First-principles data

Within PBEsol (partly with r²SCAN force constants) + T-matrix and Boltzmann transport, a substitutional O dopant (OC) in diamond (carbon) (charge +1, 1 unpaired electron, no free-carrier scattering) (remark: the same calculation in r2SCAN missed its lab check on dopants that give free carriers; leaves out scattering by the defect's spin or reorientation; from a small supercell, whose images affect the defect strongly) is found to have a kL (300 K, defect conc. 1e17 cm⁻³) of 2300 W/(m·K), a lattice thermal conductivity at 300 K for a defect concentration of 1 × 10¹⁸ cm⁻³ of 2220 W/(m·K), a phonon thermal conductivity at 300 K and a defect density of 1 × 10¹⁹ cm⁻³ of 1720 W/(m·K), a lattice contribution to the thermal conductivity at 300 K with 1 × 10²⁰ defects per cm³ of 855 W/(m·K) and a lattice thermal conductivity κL (300 K, 1e21 defects/cm³) of 346 W/(m·K).

A Sr atom occupying an Al lattice site (SrAl) in aluminum nitride (charge -1, no free-carrier scattering, 1e20 defects/cm³, averaged over directions) was studied in PBEsol (partly with r²SCAN force constants) + T-matrix and Boltzmann transport (remark: the same calculation in r2SCAN missed its lab check on dopants that give free carriers; the defect's scattering is probably a little low), where its lattice thermal conductivity κL at 300 K for a boundary mean free path of 20 nm equals 26.5 W/(m·K), its lattice thermal conductivity κL at 300 K for a boundary mean free path of 100 nm equals 51.5 W/(m·K) and its lattice thermal conductivity κL at 300 K for a boundary mean free path of 1000 nm equals 74.6 W/(m·K).

A Rh atom occupying a Si lattice site (RhSi) in 4H-silicon carbide (4H polytype, hexagonal (h) Si site, charge +1, no free-carrier scattering, averaged over directions) was studied in r²SCAN + T-matrix and Boltzmann transport (remark: this method missed its lab check on dopants that give free carriers; the defect's scattering is probably a little low; rough, as it's largely extrapolated to long waves), where its lattice thermal conductivity κL (300 K, 1e21 defects/cm³) equals 62.6 W/(m·K).

A Sn atom occupying an Al lattice site (SnAl) in α-alumina (space group R3̄c, No. 167) (charge -1, no free-carrier scattering, 1e20 defects/cm³, averaged over directions) was studied in PBEsol (partly with r²SCAN force constants) + T-matrix and Boltzmann transport (remark: the same calculation in r2SCAN missed its lab check on dopants that give free carriers; the defect's scattering is probably a little low; may not be converged in the phonon mesh), where its lattice thermal conductivity κL at 300 K including only the force-constant perturbation of the defect equals 29.7 W/(m·K).

Within HSE06 (partly with r²SCAN force constants) + T-matrix and Boltzmann transport, a Ti interstitial defect (Tiᵢ) in silicon (charge +1, 3 unpaired electrons, no free-carrier scattering) (remark: the same calculation in r2SCAN missed its lab check on dopants that give free carriers; leaves out scattering by the defect's spin or reorientation) is found to have a kL (300 K, defect conc. 1e17 cm⁻³) of 174 W/(m·K), a lattice thermal conductivity at 300 K for a defect concentration of 1 × 10¹⁸ cm⁻³ of 172 W/(m·K), a phonon thermal conductivity at 300 K and a defect density of 1 × 10¹⁹ cm⁻³ of 158 W/(m·K), a lattice contribution to the thermal conductivity at 300 K with 1 × 10²⁰ defects per cm³ of 102 W/(m·K) and a lattice thermal conductivity κL (300 K, 1e21 defects/cm³) of 42.0 W/(m·K).

Cl on N's site in BN (space group F-43m) (charge +2, no free-carrier scattering) was studied in HSE06 (partly with r²SCAN force constants) + T-matrix and Boltzmann transport (remark: the same calculation in r2SCAN missed its lab check on dopants that give free carriers; the defect's scattering is probably a little low; from a small supercell, whose images affect the defect strongly), where its kL (300 K, defect conc. 1e17 cm⁻³) equals 903 W/(m·K), its lattice thermal conductivity at 300 K for a defect concentration of 1 × 10¹⁸ cm⁻³ equals 887 W/(m·K), its phonon thermal conductivity at 300 K and a defect density of 1 × 10¹⁹ cm⁻³ equals 777 W/(m·K), its lattice contribution to the thermal conductivity at 300 K with 1 × 10²⁰ defects per cm³ equals 475 W/(m·K) and its lattice thermal conductivity κL (300 K, 1e21 defects/cm³) equals 207 W/(m·K).

Within HSE06 (partly with r²SCAN force constants) + T-matrix and Boltzmann transport, a N atom occupying an O lattice site (NO) in indium gallium zinc oxide (space group R3m, No. 160) (ordered model, (3 Ga + 1 Zn)-coordinated O site, charge -1, no free-carrier scattering, averaged over directions) (remark: the same calculation in r2SCAN missed its lab check on dopants that give free carriers; the defect's scattering is probably a little low; the real, disordered material conducts heat much less well) is found to have a kL (300 K, defect conc. 1e17 cm⁻³) of 25.4 W/(m·K), a lattice thermal conductivity at 300 K for a defect concentration of 1 × 10¹⁸ cm⁻³ of 25.4 W/(m·K), a phonon thermal conductivity at 300 K and a defect density of 1 × 10¹⁹ cm⁻³ of 25.3 W/(m·K), a lattice contribution to the thermal conductivity at 300 K with 1 × 10²⁰ defects per cm³ of 24.4 W/(m·K) and a lattice thermal conductivity κL (300 K, 1e21 defects/cm³) of 19.8 W/(m·K).

Within HSE06 (partly with r²SCAN force constants) + T-matrix and Boltzmann transport, Sc on Si's site in beta-Si3N4 (space group P63/m) (charge -1, no free-carrier scattering, 1e20 defects/cm³, averaged over directions) (remark: the same calculation in r2SCAN missed its lab check on dopants that give free carriers; the defect's scattering is probably a little low; this method makes the pure crystal's conductivity far too high) is found to have a lattice thermal conductivity κL at 300 K including only the force-constant perturbation of the defect of 90.6 W/(m·K).

Within r²SCAN + T-matrix and Boltzmann transport, an Al atom occupying a Ga lattice site (AlGa) in gallium nitride (neutral, 1e20 defects/cm³, averaged over directions) (remark: this method missed its lab check) is found to have a lattice thermal conductivity κL at 300 K for a boundary mean free path of 20 nm of 18.4 W/(m·K), a lattice thermal conductivity κL at 300 K for a boundary mean free path of 100 nm of 45.3 W/(m·K) and a lattice thermal conductivity κL at 300 K for a boundary mean free path of 1000 nm of 98.4 W/(m·K).

Within PBEsol (partly with r²SCAN force constants) + T-matrix and Boltzmann transport, an O atom occupying an As lattice site (OAs) in aluminum arsenide (charge +1, O relaxed off the site, no free-carrier scattering) (remark: the same calculation in r2SCAN missed its lab check on dopants that give free carriers; the defect's scattering is probably a little low) is found to have a kL (300 K, defect conc. 1e17 cm⁻³) of 70.3 W/(m·K), a lattice thermal conductivity at 300 K for a defect concentration of 1 × 10¹⁸ cm⁻³ of 68.5 W/(m·K), a phonon thermal conductivity at 300 K and a defect density of 1 × 10¹⁹ cm⁻³ of 55.7 W/(m·K), a lattice contribution to the thermal conductivity at 300 K with 1 × 10²⁰ defects per cm³ of 26.4 W/(m·K) and a lattice thermal conductivity κL (300 K, 1e21 defects/cm³) of 9.22 W/(m·K).

Within HSE06 (partly with r²SCAN force constants) + T-matrix and Boltzmann transport, O on P's site in zinc-blende AlP (space group F-43m) (charge -1, O relaxed off the site, no free-carrier scattering) (remark: the same calculation in r2SCAN missed its lab check on dopants that give free carriers; the defect's scattering is probably a little low) is found to have a kL (300 K, defect conc. 1e17 cm⁻³) of 105 W/(m·K), a lattice thermal conductivity at 300 K for a defect concentration of 1 × 10¹⁸ cm⁻³ of 104 W/(m·K), a phonon thermal conductivity at 300 K and a defect density of 1 × 10¹⁹ cm⁻³ of 90.6 W/(m·K), a lattice contribution to the thermal conductivity at 300 K with 1 × 10²⁰ defects per cm³ of 48.4 W/(m·K) and a lattice thermal conductivity κL (300 K, 1e21 defects/cm³) of 17.3 W/(m·K).

Within PBEsol (partly with r²SCAN force constants) + T-matrix and Boltzmann transport, a Zn atom occupying an In lattice site (ZnIn) in indium nitride (charge -1, no free-carrier scattering, 1e20 defects/cm³, averaged over directions) (remark: the same calculation in r2SCAN missed its lab check on dopants that give free carriers; the host's gap nearly or wholly closes in this functional) is found to have a κL (300 K, defect mass perturbation only) of 82.1 W/(m·K).

A K atom occupying a Ga lattice site (KGa) in gallium arsenide (charge -2, K relaxed off the site, no free-carrier scattering) was studied in HSE06 (partly with r²SCAN force constants) + T-matrix and Boltzmann transport (remark: the same calculation in r2SCAN missed its lab check on dopants that give free carriers; the defect's scattering is probably a little low; from a small supercell, whose images affect the defect strongly; rough, as an atom is too loosely held to be harmonic), where its kL (300 K, defect conc. 1e17 cm⁻³) equals 45.9 W/(m·K), its lattice thermal conductivity at 300 K for a defect concentration of 1 × 10¹⁸ cm⁻³ equals 43.8 W/(m·K), its phonon thermal conductivity at 300 K and a defect density of 1 × 10¹⁹ cm⁻³ equals 34.1 W/(m·K), its lattice contribution to the thermal conductivity at 300 K with 1 × 10²⁰ defects per cm³ equals 17.0 W/(m·K) and its lattice thermal conductivity κL (300 K, 1e21 defects/cm³) equals 5.89 W/(m·K).

Within r²SCAN + T-matrix and Boltzmann transport, a Sc atom occupying a Sn lattice site (ScSn) in rutile tin dioxide (charge -1, no free-carrier scattering, 1e20 defects/cm³, averaged over directions) (remark: this method missed its lab check on dopants that give free carriers; the defect's scattering is probably a little low) is found to have a lattice thermal conductivity κL at 300 K for a boundary mean free path of 20 nm of 11.2 W/(m·K), a lattice thermal conductivity κL at 300 K for a boundary mean free path of 100 nm of 21.2 W/(m·K) and a lattice thermal conductivity κL at 300 K for a boundary mean free path of 1000 nm of 33.4 W/(m·K).

A H atom occupying an As lattice site (HAs) in zinc-blende boron arsenide (neutral, H relaxed off the site, 1e20 defects/cm³) was studied in HSE06 (partly with r²SCAN force constants) + T-matrix and Boltzmann transport (remark: the same calculation in r2SCAN missed its lab check; from a small supercell, whose images affect the defect strongly), where its κL (300 K, defect mass perturbation only) equals 227 W/(m·K) and its lattice thermal conductivity κL at 300 K including only the force-constant perturbation of the defect equals 97.8 W/(m·K).

A Mo atom occupying a Hf lattice site (MoHf) in monoclinic hafnium oxide (space group P2₁/c, No. 14) (charge +2, no free-carrier scattering, 1e20 defects/cm³, axes a < b < c) was studied in r²SCAN + T-matrix and Boltzmann transport (remark: this method missed its lab check on dopants that give free carriers; the defect's scattering is probably a little low; the host's anharmonic force constants fit less well than usual), where its lattice contribution to the thermal conductivity parallel to a at 300 K equals 11.8 W/(m·K), its lattice contribution to the thermal conductivity along [010] at 300 K equals 13.0 W/(m·K) and its lattice thermal conductivity κL along c* at 300 K equals 10.1 W/(m·K).